Simulation summary

Within r2SCAN+D4, Nb2V in P-3m1 is found to have a bulk modulus of 148 GPa.